Q: What does LDA give for a bilayer of BiTeCl (Te-Bi-Cl from the bottom) in AbC BaC stacking (stacking written from the bottom layer up, anion sites capitalized) (remark: not checked against measurements)?
A: The theoretical VBM–CBM gap is 1.10 eV.

Task: estimate the HSE06 on r2SCAN+rVV10 geometries result for perovskite CaTiO3:Ba,Zr (1 Ba_Ca + 1 Zr_Ti per 8 f.u.) (one SQS supercell relaxed to zero stress, P1 symmetry) (remark: not checked against measurements).
Answer: theoretical VBM–CBM gap 4.06 eV